Calculated properties

formula, case, theory, remark, computed Δ(EC − EV) on doping for the host-like band edges [eV]
"wurtzite CdS, space group P6₃mc (No. 186), doped with Br at 2.78% of the S sites (5.5×10^20 cm^-3)", "ordered neutral dopants, r2SCAN+rVV10 lattice parameters of the pristine host, spin-orbit coupling neglected", TASK on r2SCAN geometries, the same calculation in HSE06 missed its lab check, -0.054
"2H-MoTe₂:Zr (P63/mmc, [Zr] = 5.4×10²⁰ cm⁻³, 4.17% of Mo sites)", "no SOC, bulk layered, periodic neutral dopants at the undoped r2SCAN+rVV10 lattice constants, mm2 site", TASK on r2SCAN+rVV10 geometries, "not checked against measurements; another form is close in energy, and other methods may prefer it; other states lie between the host-like edges", -0.070
InGaZnO₄ in the R3m structure with 11.1% Ce occupancy of the In positions (dopant density 1.4×10²¹ cm⁻³), "crystal with separate Ga and Zn layers, neutral dopants in a periodic supercell, undoped r2SCAN lattice parameters, without SOC", r²SCAN, "the same calculation in HSE06 missed its lab check; dopant states pin the Fermi level, so the carrier count is an estimate", 0.145
Zn₂SnO₄ (P₄₁₂₂) with Zr at 1.5×10²¹ cm⁻³ on 6.25% of Zn sites, "uncharged dopants in a regular array, each next to 6 oxygen atoms, r2SCAN lattice as before doping, point symmetry 2 at the dopant, SOC ignored", r²SCAN, "the same calculation in HSE06 missed its lab check; another form is close in energy, and other methods may prefer it", 0.023
bulk AlAs (F-43m) in which 3.12% of the arsenic sites are occupied by oxygen (impurity density 6.8×10²⁰ cm⁻³), "neutral dopants in a periodic supercell, lattice constants fixed at the undoped r2SCAN values, 3m site symmetry, without SOC", TASK on r2SCAN geometries, not checked against measurements; other states lie between the host-like edges, 0.085
"Be-substituted GaP (F-43m, Ga-site dopant fraction 6.25%, dopant concentration 1.5×10²¹ cm⁻³)", "neutral dopants in a periodic supercell, undoped r2SCAN lattice parameters, without SOC", LAK on r2SCAN geometries, the same calculation in HSE06 missed its lab check, 0.005
Y-doped cubic SrTiO₃ (Pm-3m) with 3.7% of the Sr sites substituted (6.2×10²⁰ cm⁻³), "neutral dopants in a periodic supercell, undoped r2SCAN lattice parameters, without SOC", LAK on r2SCAN geometries, the same calculation in HSE06 missed its lab check; forms that distort the whole host were lower, 0.063
bulk GaN (P63mc) in which boron occupies 6.25% of the gallium positions (impurity density 2.7×10²¹ cm⁻³), "neutral dopants in a periodic supercell, undoped r2SCAN lattice parameters, without SOC", r²SCAN, the same calculation in HSE06 missed its lab check, -0.142
bulk InSb (F-43m) in which 3.12% of the antimony sites are occupied by sulfur (impurity density 4.5×10²⁰ cm⁻³), "ordered neutral dopants, r2SCAN+rVV10 lattice parameters of the pristine host, spin-orbit coupling neglected", r²SCAN, the same calculation in HSE06 missed its lab check; the doped cell's gap is inverted, -0.148
rhombohedral (R3m) InGaZnO₄ in which 1.56% of the O is replaced by Br ([Br] = 7.7×10²⁰ cm⁻³), "Ga and Zn on distinct layers, neutral supercell dopants, site coordinated by 1 Ga + 3 Zn, host r2SCAN lattice constants, SOC neglected", LAK on r2SCAN geometries, the same calculation in HSE06 missed its lab check, 0.089
GaSb (F-43m) with Si on 6.25% of the Sb sites (1.1×10²¹ cm⁻³), "periodic array of neutral dopants, at the undoped r2SCAN+rVV10 lattice, no spin-orbit coupling", LAK on r2SCAN geometries, the same calculation in HSE06 missed its lab check, -0.003
cubic BN (F-43m) doped with Ge on 3.12% of the B sites (2.7×10²¹ cm⁻³), "neutral dopants in a periodic supercell, undoped r2SCAN lattice parameters, without SOC", HSE06 on r2SCAN geometries, this method missed its lab check, -0.251
"N-doped Si₃Ge (P-4m2, 0.521% of Si sites substituted, 1.9×10²⁰ cm⁻³)", "ordered alloy, periodic neutral dopants, site beside 4 Si, r2SCAN lattice of the undoped material, site symmetry m, SOC not included", TASK on r2SCAN geometries, not checked against measurements; other states lie between the host-like edges, 0.010
bulk InSb (F-43m) in which 6.25% of the antimony sites are occupied by tellurium (impurity density 9.0×10²⁰ cm⁻³), "ordered neutral dopants, r2SCAN+rVV10 lattice parameters of the pristine host, spin-orbit coupling neglected", LAK on r2SCAN geometries, the same calculation in HSE06 missed its lab check, -0.013
bulk InSb (F-43m) in which 1.56% of the indium sites are occupied by zinc (impurity density 2.3×10²⁰ cm⁻³), "ordered neutral dopants, r2SCAN+rVV10 lattice parameters of the pristine host, spin-orbit coupling neglected", LAK on r2SCAN geometries, the same calculation in HSE06 missed its lab check, -0.007
anatase-phase TiO₂ (space group I41/amd) with 1.56% of the Ti atoms replaced by Si (4.6×10²⁰ cm⁻³), "neutral dopants in a periodic supercell, undoped r2SCAN lattice parameters, without SOC", TASK on r2SCAN geometries, the same calculation in HSE06 missed its lab check; other states lie between the host-like edges, 0.008